At the PBE level, YScGeSiO₇ (space group P1) shows a V/N of 13.0 Å³/atom.